First-principles data

Calculations on CoRbSe2 (space group #119) with SevenNet-0 (machine-learned potential) yield an atomic volume of 26.9 Å3/atom.